{"compound": "Cd2SeTe", "space_group": "R3m", "method": "PET-MAD-S 1.6 (machine-learned potential)", "enthalpy of formation [eV/atom]": -0.7}
{"compound": "Ta3VO10", "space_group": "Amm2", "method": "DFT-PBE", "enthalpy of formation [eV/atom]": -2.7}
{"compound": "Fe7Pd", "space_group": "Im-3m", "method": "DFT-PBE", "remark": "doubtful: it includes the strain energy of another functional's geometry", "enthalpy of formation [eV/atom]": 0.1}
{"compound": "Pt3Ir5Si4", "space_group": "P3m1", "method": "DFT-PBE", "remark": "doubtful: it includes the strain energy of another functional's geometry", "enthalpy of formation [eV/atom]": -0.4}
{"compound": "InLiO", "space_group": "P4/mmm", "method": "DFT (LDA)", "remark": "doubtful: it includes the strain energy of another functional's geometry", "enthalpy of formation [eV/atom]": -1.3}
{"compound": "TlBiSSe", "space_group": "P4/mmm", "method": "SevenNet-l3i5 (machine-learned potential)", "enthalpy of formation [eV/atom]": -0.2}
{"compound": "HfSnS4", "system": "2D sheet", "method": "PET-OMAD-S (machine-learned potential)", "enthalpy of formation [eV/atom]": -1.0}
{"compound": "CaCu5-type SrCu5", "space_group": "P6/mmm", "method": "PET-OMAD-S (machine-learned potential)", "enthalpy of formation [eV/atom]": 0.0}
{"compound": "C54 TiGe2", "method": "DFT-PBE", "enthalpy of formation [eV/atom]": -0.4}
{"compound": "MnFe2Co8Ni", "space_group": "Cmm2", "method": "DFT-PBE", "enthalpy of formation [eV/atom]": 0.0}
{"compound": "Zn4InGaO7", "space_group": "P63/mmc", "method": "DFT-r2SCAN", "remark": "doubtful: it includes the strain energy of another functional's geometry", "enthalpy of formation [eV/atom]": -1.7}
{"compound": "Li8S3O", "space_group": "Pm-3m", "method": "MACE-MPA-0 (machine-learned potential)", "enthalpy of formation [eV/atom]": -1.4}
{"compound": "SrCdRuO4", "space_group": "I4mm", "method": "DFT-r2SCAN", "remark": "doubtful: it includes the strain energy of another functional's geometry", "enthalpy of formation [eV/atom]": -1.6}
{"compound": "Pb3Zr2O7", "space_group": "I4/mmm", "method": "SCAN", "remark": "doubtful: it includes the strain energy of another functional's geometry", "enthalpy of formation [eV/atom]": -2.4}
{"compound": "TiNb4VN6", "space_group": "P3m1", "method": "MACE-MPA-0 (machine-learned potential)", "enthalpy of formation [eV/atom]": -1.1}
{"compound": "TiCrRu2N2", "space_group": "P4mm", "method": "DFT (LDA)", "enthalpy of formation [eV/atom]": -0.1}